## Cd2SnSiP4 (I-4)
SOGGA11 results
me*: 0.18 m_e

## MgCuAgI₄ (Ama2)
r²SCAN results
me*: 0.26 m_e

## LiNb₁₃O₃₃ (C2/m), +1.5% shear strain between [100] and [010]
GGA-PBEsol results
remark: doubtful: the cells may differ in a second way, such as a distortion that only some of them made, so their differences needn't come from the stated change
me*: 0.83 m_e

## C3H12AlN (R3m), at 3 GPa
rVV10 results
remark: doubtful
me*: 1.86 m_e

## KLaTi₂O₆ (Amm2), on the lattice of KLaZr2O6
SCAN results
me*: 1.90 m_e

## RbKSrCr2O8 (R3m), +1.5% biaxial strain in the (0001) plane
r²SCAN results
me*: 3.03 m_e

## PbCO3 (Pmmn)
GGA-PBEsol results
me*: 1.73 m_e

## Cs₃Nb₂S₁₁ (C2/c)
r²SCAN results
remark: doubtful: the differences between the cells may be largely numerical noise or rounding
me*: 3.97 m_e